Relaxed structures from a DFT study of these cases:
- trimethylaluminium adsorbed on a full inhibitor layer of aniline (bound by aniline → C6H6N* + ½ H2; 2.7 per nm²) on bare W(110)
- the reaction [C6H5N]H* + AlMe3 → [C6H5N]AlMe2* + CH4 (AlMe3 = trimethylaluminium) at a full inhibitor layer of aniline (bound by aniline → C6H6N* + ½ H2; 2.7 per nm²) on bare W(110)
- the reaction AlMe3 → AlMe2* + Me* (AlMe3 = trimethylaluminium) at a full inhibitor layer of aniline (bound by aniline → C6H6N* + ½ H2; 2.7 per nm²) on bare W(110)
- the reaction AlMe3 → C3H8Al* + H* (by C-H scission; AlMe3 = trimethylaluminium) at a full inhibitor layer of aniline (bound by aniline → C6H6N* + ½ H2; 2.7 per nm²) on bare W(110)
- trimethylaluminium adsorbed on a full inhibitor layer of aniline (bound by aniline → C6H6N* + ½ H2; 2.7 per nm²), less one molecule per cell, on bare W(110)
- the reaction AlMe3 → AlMe2* + Me* (AlMe3 = trimethylaluminium) at a full inhibitor layer of aniline (bound by aniline → C6H6N* + ½ H2; 2.7 per nm²), less one molecule per cell, on bare W(110)

They can include metastable forms and reference structures, such as a clean host or a free molecule. Learned potentials proposed many of the starting structures, and made any amorphous part.

A slab (AlC26H29N4W84), relaxed in r2SCAN+rVV10 with the first 42 atoms held:
144
Lattice="12.9382 0 0 -5.9863 11.47 0 0 0 27.5" pbc="T T F"
W 3.862 0.273 6
W 11.586 0.819 6
W 6.373 1.365 6
W 1.159 1.912 6
W 8.883 2.458 6
W 3.669 3.004 6
W -1.545 3.55 6
W 6.179 4.096 6
W 0.965 4.643 6
W 8.69 5.189 6
W 3.476 5.735 6
W -1.738 6.281 6
W 5.986 6.827 6
W 0.772 7.374 6
W 8.497 7.92 6
W 3.283 8.466 6
W -1.931 9.012 6
W 5.793 9.558 6
W 0.579 10.104 6
W -4.635 10.651 6
W 3.09 11.197 6
W 0 0 8.235
W 7.724 0.546 8.235
W 2.51 1.092 8.235
W 10.235 1.639 8.235
W 5.021 2.185 8.235
W -0.193 2.731 8.235
W 7.531 3.277 8.235
W 2.317 3.823 8.235
W 10.042 4.37 8.235
W 4.828 4.916 8.235
W -0.386 5.462 8.235
W 7.338 6.008 8.235
W 2.124 6.554 8.235
W -3.09 7.101 8.235
W 4.635 7.647 8.235
W -0.579 8.193 8.235
W 7.145 8.739 8.235
W 1.931 9.285 8.235
W -3.283 9.832 8.235
W 4.441 10.378 8.235
W -0.772 10.924 8.235
W -1.546 3.555 10.44
W 0.767 7.404 10.433
W 3.285 8.456 10.45
W 0.59 10.112 10.435
W 3.101 11.172 10.44
W 3.882 0.292 10.461
W 11.587 0.842 10.454
W 6.356 1.352 10.469
W 1.157 1.917 10.526
W 8.883 2.453 10.471
W 3.654 3.008 10.512
W 6.19 4.066 10.45
W 0.969 4.646 10.493
W 8.701 5.197 10.464
W 3.466 5.742 10.491
W -1.752 6.286 10.47
W 5.991 6.82 10.462
W 8.491 7.918 10.489
W -1.939 9.015 10.47
W 5.802 9.557 10.515
W -4.632 10.654 10.496
W 10.259 1.706 12.57
W 7.553 3.305 12.583
W 4.878 4.819 12.644
W -0.387 5.505 12.558
W -0.607 8.204 12.606
W -3.287 9.78 12.615
W 4.392 10.42 12.598
W 7.808 0.558 12.685
W 2.602 1.054 12.681
W -0.18 2.773 12.685
W 10.021 4.385 12.666
W 7.307 6.026 12.651
W 2.075 6.564 12.651
W -3.034 7.102 12.725
W 4.623 7.647 12.718
W 7.08 8.744 12.699
W 1.919 9.272 12.698
W -0.721 10.904 12.67
W 12.77 0.019 12.815
W 5.085 2.132 12.862
W 2.267 3.899 12.858
N 2.657 5.575 14.409
N 0.993 3.102 14.471
N 9.934 5.679 14.467
C -3.847 11.009 14.538
C 4.034 5.989 14.565
C 0.093 9.565 14.604
C -5.207 10.371 14.574
C 6.219 0.589 14.679
C 0.968 1.702 14.699
C 2.302 10.651 14.749
C 7.675 0.513 14.836
C 2.226 0.986 14.79
N 5.549 1.844 14.816
C 4.966 4.899 14.796
C 6.386 5.216 14.799
H 9.007 5.474 14.824
C 5.83 7.648 14.833
C 1.535 9.423 14.841
C -0.57 10.855 14.819
C 6.844 6.578 14.868
C 4.415 7.352 14.885
H -0.515 8.709 14.937
H 7.776 9.332 14.915
C -0.285 1.074 15.005
H -0.532 6.683 14.991
C 6.579 11.133 15.043
H -3.087 10.418 15.058
H 3.332 10.61 15.115
H 0.572 3.661 15.211
H 7.046 4.441 15.194
H 11.813 1.693 15.303
H 2.128 5.514 15.275
H 8.166 1.284 15.418
H 4.558 4.063 15.35
H 7.739 6.785 15.449
H 3.733 8.015 15.402
H 6.094 8.561 15.351
H -1.467 10.924 15.425
H 2.98 1.368 15.468
C -2.103 5.304 15.488
H 1.875 8.631 15.502
H 5.728 10.641 15.496
C -0.839 5.879 15.656
H 9.472 3.834 16.259
C 10.443 4.302 16.393
Al 5.302 2.389 16.541
H 2.832 3.269 16.577
C -0.007 5.469 16.698
H 0.941 5.975 16.851
C 3.597 2.992 17.305
C -1.654 3.884 17.412
H 7.651 2.825 17.501
C -0.397 4.464 17.575
H 7.211 1.142 17.709
C 6.818 2.162 17.753
H 3.79 3.864 17.941
H 3.167 2.221 17.954
H 10.954 3.102 18.087
H 0.256 4.152 18.38
H 6.544 2.37 18.79

A slab (AlC21H27N3W84), relaxed in r2SCAN+rVV10 with the first 42 atoms held:
136
Lattice="12.9382 0 0 -5.9863 11.47 0 0 0 25" pbc="T T F"
W 3.862 0.273 6
W 11.586 0.819 6
W 6.373 1.365 6
W 1.159 1.912 6
W 8.883 2.458 6
W 3.669 3.004 6
W -1.545 3.55 6
W 6.179 4.096 6
W 0.965 4.643 6
W 8.69 5.189 6
W 3.476 5.735 6
W -1.738 6.281 6
W 5.986 6.827 6
W 0.772 7.374 6
W 8.497 7.92 6
W 3.283 8.466 6
W -1.931 9.012 6
W 5.793 9.558 6
W 0.579 10.104 6
W -4.635 10.651 6
W 3.09 11.197 6
W 0 0 8.235
W 7.724 0.546 8.235
W 2.51 1.092 8.235
W 10.235 1.639 8.235
W 5.021 2.185 8.235
W -0.193 2.731 8.235
W 7.531 3.277 8.235
W 2.317 3.823 8.235
W 10.042 4.37 8.235
W 4.828 4.916 8.235
W -0.386 5.462 8.235
W 7.338 6.008 8.235
W 2.124 6.554 8.235
W -3.09 7.101 8.235
W 4.635 7.647 8.235
W -0.579 8.193 8.235
W 7.145 8.739 8.235
W 1.931 9.285 8.235
W -3.283 9.832 8.235
W 4.441 10.378 8.235
W -0.772 10.924 8.235
W 3.872 0.277 10.438
W 0.758 7.4 10.438
W 3.287 8.447 10.444
W 0.588 10.106 10.43
W 3.111 11.165 10.419
W 11.591 0.839 10.456
W 6.357 1.361 10.463
W 1.15 1.921 10.525
W 8.887 2.467 10.483
W 3.641 3.011 10.478
W -1.549 3.56 10.459
W 6.208 4.083 10.467
W 0.971 4.644 10.482
W 8.7 5.189 10.495
W 3.462 5.743 10.48
W -1.758 6.281 10.485
W 5.999 6.815 10.466
W 8.489 7.911 10.493
W -1.929 9.021 10.483
W 5.807 9.549 10.512
W -4.629 10.66 10.496
W 7.848 0.52 12.598
W 10.269 1.665 12.571
W 4.845 4.857 12.629
W -0.41 5.515 12.571
W -0.594 8.241 12.627
W -3.282 9.855 12.612
W 4.406 10.395 12.586
W 2.624 1.078 12.706
W 5.02 2.151 12.653
W -0.183 2.766 12.691
W 7.495 3.262 12.69
W 7.325 5.996 12.72
W 2.063 6.561 12.651
W -3.105 7.152 12.736
W 4.633 7.617 12.721
W 7.093 8.744 12.679
W 1.936 9.242 12.673
W -0.69 10.931 12.705
W 12.787 0.017 12.823
W 10.022 4.337 12.752
W 2.259 3.909 12.851
N 6.251 2.106 14.369
N 2.62 5.575 14.417
C 6.601 0.706 14.544
N 0.998 3.114 14.462
C 4.002 5.962 14.585
C -5.123 10.382 14.614
C -3.769 11.039 14.578
C 1.001 1.714 14.692
H 9.332 3.408 14.686
C 0.11 9.758 14.718
C 2.473 10.531 14.688
C 8.023 0.46 14.759
C 2.274 1.029 14.822
C 4.912 4.852 14.807
C 6.333 5.16 14.848
C 5.824 7.597 14.848
H -3.697 8.054 14.776
C 1.542 9.439 14.843
C -0.385 11.136 14.839
Al -1.92 5.782 14.873
C 6.807 6.505 14.914
C 4.405 7.324 14.892
C -0.246 1.071 15.001
H 7.838 9.355 14.984
H 3.497 10.355 15.04
H -0.549 8.991 15.131
H -2.987 10.486 15.107
C 6.649 11.131 15.059
H 6.032 2.592 15.239
H 0.582 3.675 15.199
H 8.604 1.177 15.331
H 11.846 1.674 15.31
H 4.521 3.991 15.343
C 9.871 4.147 15.324
H 6.991 4.402 15.258
H 2.069 5.572 15.273
C -2.962 7.464 15.345
H 6.112 8.52 15.337
H 3.726 7.999 15.398
H 2.988 1.431 15.537
H 7.702 6.681 15.49
H 1.812 8.592 15.465
H 5.809 10.626 15.516
H -1.227 11.365 15.486
H -2.247 8.174 15.761
H 10.545 3.54 15.938
H 9.089 4.573 15.963
H 0.289 6.653 15.981
C -0.437 5.87 16.219
H -3.531 7.035 16.181
H 0.116 4.955 16.454
H -0.922 6.164 17.16

A slab (AlC21H27N3W84), relaxed in r2SCAN+rVV10 with the first 42 atoms held:
136
Lattice="12.9382 0 0 -5.9863 11.47 0 0 0 25" pbc="T T F"
W 3.862 0.273 6
W 11.586 0.819 6
W 6.373 1.365 6
W 1.159 1.912 6
W 8.883 2.458 6
W 3.669 3.004 6
W -1.545 3.55 6
W 6.179 4.096 6
W 0.965 4.643 6
W 8.69 5.189 6
W 3.476 5.735 6
W -1.738 6.281 6
W 5.986 6.827 6
W 0.772 7.374 6
W 8.497 7.92 6
W 3.283 8.466 6
W -1.931 9.012 6
W 5.793 9.558 6
W 0.579 10.104 6
W -4.635 10.651 6
W 3.09 11.197 6
W 0 0 8.235
W 7.724 0.546 8.235
W 2.51 1.092 8.235
W 10.235 1.639 8.235
W 5.021 2.185 8.235
W -0.193 2.731 8.235
W 7.531 3.277 8.235
W 2.317 3.823 8.235
W 10.042 4.37 8.235
W 4.828 4.916 8.235
W -0.386 5.462 8.235
W 7.338 6.008 8.235
W 2.124 6.554 8.235
W -3.09 7.101 8.235
W 4.635 7.647 8.235
W -0.579 8.193 8.235
W 7.145 8.739 8.235
W 1.931 9.285 8.235
W -3.283 9.832 8.235
W 4.441 10.378 8.235
W -0.772 10.924 8.235
W 3.873 0.276 10.439
W 11.594 0.832 10.447
W 0.756 7.399 10.434
W 3.287 8.446 10.444
W 0.587 10.101 10.436
W 3.118 11.177 10.432
W 6.363 1.365 10.481
W 1.151 1.918 10.521
W 8.879 2.455 10.495
W 3.65 3.01 10.478
W -1.56 3.552 10.455
W 6.201 4.08 10.463
W 0.977 4.638 10.468
W 8.689 5.175 10.491
W 3.464 5.743 10.485
W -1.754 6.295 10.461
W 5.999 6.814 10.473
W 8.489 7.913 10.491
W -1.929 9.028 10.48
W 5.806 9.551 10.514
W -4.631 10.657 10.497
W 10.242 1.683 12.617
W 4.862 4.848 12.635
W -0.428 5.512 12.565
W -3.291 9.842 12.601
W 4.399 10.419 12.595
W 7.831 0.477 12.652
W 2.623 1.074 12.697
W 5.037 2.149 12.666
W -0.167 2.783 12.677
W 10.055 4.397 12.666
W 7.331 6.012 12.726
W 2.054 6.557 12.654
W -3.128 7.126 12.711
W 4.623 7.623 12.715
W -0.603 8.209 12.655
W 7.078 8.749 12.696
W 1.933 9.238 12.65
W -0.702 10.912 12.706
W 12.78 0.019 12.817
W 7.548 3.237 12.754
W 2.287 3.903 12.831
N 6.155 2.056 14.427
N 1.032 3.123 14.439
C 9.417 3.103 14.4
N 2.644 5.55 14.397
C 6.483 0.647 14.569
C 4.013 5.97 14.579
C -5.144 10.393 14.604
C -3.781 11.034 14.56
C 1.032 1.722 14.669
H 9.936 2.133 14.664
C -0.028 9.709 14.706
C 2.339 10.446 14.727
C 7.897 0.374 14.798
C 2.295 1.02 14.815
C 4.948 4.885 14.818
Al -1.553 6.187 14.799
H -3.716 7.99 14.848
C 1.402 9.358 14.828
C -0.505 11.089 14.848
H 8.423 2.992 14.87
C 6.357 5.239 14.886
C 6.783 6.602 14.921
C 4.364 7.343 14.889
C 5.771 7.665 14.856
C -0.22 1.096 14.995
H 9.941 3.88 14.99
H 7.811 9.364 14.972
H -0.706 8.958 15.116
H 3.353 10.265 15.097
H -3.007 10.455 15.072
C 6.647 11.161 15.062
H 0.634 3.689 15.185
H 2.088 5.518 15.25
H 11.894 1.716 15.324
H 5.939 2.536 15.301
H 7.024 4.519 15.344
H 8.449 1.048 15.44
H 4.57 4.027 15.367
H 3.652 7.994 15.38
H 1.647 8.496 15.441
H 6.027 8.594 15.351
H 3.009 1.408 15.537
H 7.676 6.819 15.486
C -2.965 7.469 15.458
H 5.794 10.677 15.519
H -1.368 11.327 15.459
H -2.412 8.252 15.988
H -3.502 6.875 16.206
H -0.948 4.308 16.533
C -0.82 5.397 16.485
H 0.25 5.598 16.612
H -1.321 5.81 17.367

A slab (AlC21H27N3W84), relaxed in r2SCAN+rVV10 with the first 42 atoms held:
136
Lattice="12.9382 0 0 -5.9863 11.47 0 0 0 25" pbc="T T F"
W 3.862 0.273 6
W 11.586 0.819 6
W 6.373 1.365 6
W 1.159 1.912 6
W 8.883 2.458 6
W 3.669 3.004 6
W -1.545 3.55 6
W 6.179 4.096 6
W 0.965 4.643 6
W 8.69 5.189 6
W 3.476 5.735 6
W -1.738 6.281 6
W 5.986 6.827 6
W 0.772 7.374 6
W 8.497 7.92 6
W 3.283 8.466 6
W -1.931 9.012 6
W 5.793 9.558 6
W 0.579 10.104 6
W -4.635 10.651 6
W 3.09 11.197 6
W 0 0 8.235
W 7.724 0.546 8.235
W 2.51 1.092 8.235
W 10.235 1.639 8.235
W 5.021 2.185 8.235
W -0.193 2.731 8.235
W 7.531 3.277 8.235
W 2.317 3.823 8.235
W 10.042 4.37 8.235
W 4.828 4.916 8.235
W -0.386 5.462 8.235
W 7.338 6.008 8.235
W 2.124 6.554 8.235
W -3.09 7.101 8.235
W 4.635 7.647 8.235
W -0.579 8.193 8.235
W 7.145 8.739 8.235
W 1.931 9.285 8.235
W -3.283 9.832 8.235
W 4.441 10.378 8.235
W -0.772 10.924 8.235
W 3.873 0.277 10.44
W 11.594 0.832 10.447
W 0.756 7.399 10.434
W 3.287 8.446 10.445
W 0.587 10.101 10.436
W 3.118 11.176 10.433
W 6.363 1.364 10.481
W 1.151 1.918 10.522
W 8.879 2.455 10.495
W 3.65 3.01 10.478
W -1.559 3.552 10.454
W 6.201 4.08 10.463
W 0.977 4.638 10.468
W 8.688 5.175 10.49
W 3.464 5.743 10.485
W -1.754 6.295 10.461
W 5.999 6.814 10.473
W 8.49 7.913 10.491
W -1.929 9.028 10.479
W 5.806 9.55 10.515
W -4.631 10.657 10.497
W 10.242 1.684 12.617
W 4.862 4.847 12.635
W -0.427 5.512 12.563
W -3.292 9.842 12.601
W 4.399 10.418 12.595
W 7.831 0.478 12.651
W 2.622 1.073 12.698
W 5.036 2.149 12.668
W -0.167 2.782 12.678
W 10.054 4.401 12.664
W 7.332 6.011 12.727
W 2.055 6.557 12.653
W -3.128 7.127 12.708
W 4.625 7.622 12.717
W -0.603 8.209 12.655
W 7.079 8.749 12.695
W 1.932 9.238 12.651
W -0.702 10.911 12.706
W 12.778 0.02 12.819
W 7.548 3.237 12.754
W 2.285 3.903 12.833
N 6.152 2.055 14.429
N 1.03 3.123 14.442
C 9.408 3.102 14.394
N 2.643 5.551 14.396
C 6.482 0.646 14.57
C 4.013 5.968 14.577
C -5.143 10.393 14.603
C -3.781 11.035 14.561
C 1.03 1.722 14.671
H 9.927 2.137 14.667
C -0.024 9.707 14.704
C 2.342 10.448 14.726
C 7.896 0.376 14.798
C 2.293 1.02 14.817
C 4.947 4.881 14.816
Al -1.548 6.196 14.801
C 1.406 9.359 14.829
C -0.504 11.086 14.848
H 8.423 3.003 14.883
C 6.356 5.232 14.885
C 6.784 6.594 14.922
C 4.367 7.34 14.89
C 5.774 7.659 14.857
H -3.719 7.981 14.871
C -0.222 1.094 14.996
H 9.943 3.891 14.961
H 7.812 9.363 14.97
H -0.701 8.954 15.111
H 3.356 10.269 15.096
H -3.006 10.456 15.074
C 6.646 11.159 15.062
H 0.627 3.687 15.187
H 2.088 5.523 15.249
H 11.892 1.713 15.327
H 5.934 2.533 15.304
H 7.022 4.511 15.343
H 8.448 1.05 15.44
H 4.567 4.025 15.367
H 3.657 7.992 15.383
H 1.652 8.498 15.443
H 6.032 8.587 15.353
H 3.008 1.409 15.537
H 7.68 6.807 15.485
C -2.963 7.465 15.477
H 5.795 10.673 15.52
H -1.366 11.321 15.461
H -2.411 8.249 16.006
H -3.491 6.866 16.226
C -0.79 5.408 16.477
H -0.997 4.334 16.562
H 0.296 5.529 16.556
H -1.22 5.883 17.366
